Computed values

## an extra O atom in amorphous W4N, in one cell, at the most stable site, with nearby atoms W 1.99, W 2.02, W 2.08, W 2.11 Å away, without zero-point energy
r2SCAN meta-GGA results
remark: not checked against measurements; a site's energy may be too low, if the glass itself settled; a most stable site has a host atom moved to another place, and a lower one may have been missed; a learned potential made the glass
incorporation energy per atom at the most stable site (triplet O<sub>2</sub> gas reference): -2.62 eV

## an extra Cl atom in amorphous W36Si14N50, in one cell, at the most stable site, with nearby atoms W 2.54, W 2.75, N 2.77, N 2.85, W 3.18 Å away, without zero-point energy
PBEsol on rescaled r²SCAN geometries results
remark: not checked against measurements; a site's energy may be too low, if the glass itself settled; a learned potential made the glass
solution energy E<sub>sol</sub> at the lowest-energy site (per atom, referenced to Cl<sub>2</sub> gas): -1.49 eV

## one additional S atom incorporated in an amorphous TiSi matrix, in one cell, at the most stable site, with nearby atoms Ti 2.28, Ti 2.30, Ti 2.38, Ti 2.50, Ti 2.54, Ti 2.69, Ti 2.72 Å away, without zero-point energy
RPBE on rescaled r²SCAN geometries results
remark: not checked against measurements; a site's energy may be too low, if the glass itself settled; a most stable site has a host atom moved to another place, and a lower one may have been missed; a learned potential made the glass
incorporation energy per atom at the most stable site (triplet S<sub>2</sub> gas reference): -1.92 eV

## one additional F atom incorporated in an amorphous Ti<sub>47</sub>N<sub>33</sub>O<sub>20</sub> matrix, single-cell result, most stable binding site, local environment Ti 1.95, Ti 2.02, O 2.51 Å, without zero-point energy
r2SCAN meta-GGA results
remark: not checked against measurements; a site's energy may be too low, if the glass itself settled; a most stable site has a host atom moved to another place, and a lower one may have been missed; a learned potential made the glass
solution energy E<sub>sol</sub> at the lowest-energy site (per atom, referenced to F<sub>2</sub> gas): -4.84 eV

## one additional F atom incorporated in an amorphous Ta<sub>4</sub>N matrix, averaged over supercells, no ZPE correction
RPBE on rescaled r²SCAN geometries results
remark: not checked against measurements; a most stable site has a host atom moved to another place, and a lower one may have been missed; a learned potential made the glass
solution energy E<sub>sol</sub> at the lowest-energy site (per atom, referenced to F<sub>2</sub> gas): -2.65 eV

## an extra H atom in amorphous TaC, mean over cells, without zero-point energy
PBEsol on rescaled r²SCAN geometries results
remark: not checked against measurements; the glass itself settled at a site, which makes this unsure; a learned potential made the glass
solution energy E<sub>sol</sub> at the lowest-energy site (per atom, referenced to H<sub>2</sub> gas): -0.52 eV

## one additional Cl atom incorporated in an amorphous W<sub>4</sub>N matrix, in one cell, at the most stable site, with nearby atoms W 2.39, W 2.43, W 2.53, W 2.54, W 2.55, W 2.61, W 2.95 Å away, without zero-point energy
PBEsol on rescaled r²SCAN geometries results
remark: not checked against measurements; a most stable site has a host atom moved to another place, and a lower one may have been missed; a learned potential made the glass
solution energy E<sub>sol</sub> at the lowest-energy site (per atom, referenced to Cl<sub>2</sub> gas): 0.67 eV

## an extra F atom in amorphous Hf41Si11N48, mean over cells, without zero-point energy
PBEsol on rescaled r²SCAN geometries results
remark: not checked against measurements; a most stable site has a host atom moved to another place, and a lower one may have been missed; a learned potential made the glass
solution energy E<sub>sol</sub> at the lowest-energy site (per atom, referenced to F<sub>2</sub> gas): -4.90 eV

## one additional N atom incorporated in an amorphous TiN matrix, one simulation cell, energetically preferred site, four Ti atoms at 1.89, 1.96, 1.98 and 1.98 Å, ZPE neglected
RPBE on rescaled r²SCAN geometries results
remark: not checked against measurements; a learned potential made the glass
solution energy E<sub>sol</sub> at the lowest-energy site (per atom, referenced to N<sub>2</sub> gas): -1.52 eV

## one additional Cl atom incorporated in an amorphous TaC matrix, in one cell, at the most stable site, with nearby atoms Ta 2.44, Ta 2.56, Ta 2.64, C 2.69 Å away, without zero-point energy
r2SCAN meta-GGA results
remark: not checked against measurements; a site's energy may be too low, if the glass itself settled; a most stable site has a host atom moved to another place, and a lower one may have been missed; a learned potential made the glass
solution energy E<sub>sol</sub> at the lowest-energy site (per atom, referenced to Cl<sub>2</sub> gas): 0.30 eV

## one additional H atom incorporated in an amorphous W<sub>64</sub>B<sub>20</sub>N<sub>16</sub> matrix, one simulation cell, energetically preferred site, three W atoms at 1.87, 1.95 and 1.95 Å, ZPE neglected
RPBE on rescaled r²SCAN geometries results
remark: not checked against measurements; a learned potential made the glass
solution energy E<sub>sol</sub> at the lowest-energy site (per atom, referenced to H<sub>2</sub> gas): 0.04 eV

## one additional Br atom incorporated in an amorphous WSi<sub>2</sub> matrix, single-cell result, most stable binding site, local environment W 2.50, W 2.57, Si 2.77 Å, without zero-point energy
RPBE on rescaled r²SCAN geometries results
remark: not checked against measurements; the glass itself settled at a site, which makes this unsure; a site's energy may be too low, if the glass itself settled; a most stable site has a host atom moved to another place, and a lower one may have been missed; a learned potential made the glass
solution energy E<sub>sol</sub> at the lowest-energy site (per atom, referenced to Br<sub>2</sub> gas): 2.14 eV